formula; space group; theory; near-Fermi-level density of states (DOS, window half-width ≈ 0.4 eV) [states/eV per atom]
tetragonal B₇N₅Sb₂; I-4m2, tetragonal; TASK; 0.142